HSE06 on r2SCAN geometries gives a Zn atom (bonded to 4 O; 2.93 Å from the defect) at interstitial H (charge +1; as a hydroxyl; nearest metals Ga at 2.3 Å, Zn at 2.5 Å, Zn at 2.9 Å, In at 3.0 Å and In at 3.1 Å) in a-InGaZnO (In:Ga:Zn = 2:2:1) (remark: such values missed their lab check; a learned potential made the glass; the sign means little, as η is near 1) a ⁶⁷Zn quadrupolar coupling constant C_Q of 14.3 MHz.
r²SCAN gives interstitial molecular O2 in amorphous In-Ga-Zn-O with In:Ga:Zn of 1:2:1 (charge -2, as a peroxide ion, with O bonded to Ga at 1.89 Å, In at 2.30 Å, and O bonded to In at 2.20 Å, In at 2.31 Å) (remark: a learned potential made the glass) an O–O bond distance of 1.480 Å, a highest local vibrational mode frequency of the defect (harmonic, frozen host) of 860 cm^-1 and an average partial charge of that oxygen from Bader analysis of -0.71 e.
a collision-limit estimate on ωB97M-V//PBE0-D3(BJ) with Lindemann falloff predicts that the gas-phase reaction cyclo[CH(CH2CH3)CH2CH2CH2CH2CH2] → cyclo[CH2CH2CH2CH2CH2CH] + C2H5 (remark: not checked against measurements) has a common logarithm of an upper bound to k in s⁻¹ at 300 °C, N2 bath gas at 100 Pa of -12.5.
PBEsol predicts that Sb hopping between interstitial positions in A-La2O3 (path: the lowest for long-range travel within one plane, charge -1) (remark: not checked against measurements) has a minimum eigenvalue of ΔPij = Pij(saddle) − ⟨Pij(ground state)⟩, averaged over orientations, P being the elastic dipole tensor (positive for expansion) of 1.3 eV, a second-largest eigenvalue of the migration dipole tensor P_sad − ⟨Pgs⟩, ground state averaged over its orientations, positive sign for dilation of 2.5 eV and a ΔP_max, largest principal elastic dipole of the transition state after subtracting the orientation-averaged ground-state dipole (positive for dilatation of the crystal) of 11.1 eV.
r²SCAN predicts that Ag hopping between interstitial positions in AlTi2C (P63/mmc) (remark: not checked against measurements) has a migration barrier within the (001) plane of 0.29 eV, an Em (3D), upper bound of 8.35 eV and a formation energy of the highest transition state for Ag migration, referenced to bulk Ag of 1.52 eV.
r2SCAN+rVV10 predicts that an isolated Ir adatom on Ir(111) with in-surface W at a concentration of 1/4 ML (remark: not checked against measurements; the program warned about an electronic state; the added element's arrangement is assumed) has an adatom migration barrier for hopping in the most favorable direction of 1.000 eV.
r²SCAN gives the bcc Mo(110) / AlAu2-terminated P21/m AuAl(101) junction (listed from the bottom up, matched at 13:3 surface cells, strained by up to 1.7%, each crystal's close-packed rows turned from the last one's by 6°) (remark: an idealized interface; a lower structure may exist) a net charge per unit area of the bottom Mo from Bader analysis of 1.2 e/nm² and a net Bader charge per unit area of the upper AuAl of -1.2 e/nm².
ωB97X-D3(BJ) gives the gas-phase reaction between GeCl4 and SiH2 yielding the insertion product GeCl3SiH2Cl an entropy of reaction at 298 K and 1 bar of -133.9 J/(mol K) and a ZPE contribution to the enthalpy of reaction of 16.5 kJ mol⁻¹.
ωB97X-D3(BJ) predicts that the gas-phase oxidative addition MoCp2 + H2O → MoHCp2(OH) has a ΔS‡ for the triplet channel referenced to the isolated reactants (T = 298 K, p = 1 bar) of -140.0 J/(mol K) and a ZPE correction to ΔH‡ (triplet surface, relative to separated reactants) of -0.9 kJ mol⁻¹.
ωB97M(2)//PBE0-D3(BJ) predicts that the gas-phase reaction Zr(MeCp)(OtBu)3 → Zr(MeCp)(OH)(OtBu)2 + Me2C=CH2 (remark: not checked against measurements) has a reaction enthalpy ΔHr at T = 298 K of 79.3 kJ mol⁻¹.
HSE06 gives oxygen vacancy in TaN(001)/a-HfO2/TaN(001) stack with 4.8 extra O atoms per nm² (amorphous HfO2 region, 6.1 Å away from the last atomic plane of the electrode at interface 2, bonded to 3×Hf, 8.0×10¹³ cm⁻²) (remark: one site in one model; includes a wider rearrangement of the stack; a lone defect's would differ; not checked against measurements) a defect formation energy at the electrode Fermi level, referenced to O2 molecules of 5.05 eV, an oxygen scavenging energy of this site, with the O filling an existing N vacancy of the electrode (negative = favorable) of 3.51 eV and a ΔE_seg of O from this site to the nearer interface (negative = favourable) of 2.52 eV.
r2SCAN+rVV10 predicts that trifluoroacetylacetone (enol) adsorbed on a free monolayer of MoS2 (0.72 intact molecules per nm²) (remark: not checked against measurements) has an energy of adsorption, negative when adsorption is favorable of -0.55 eV.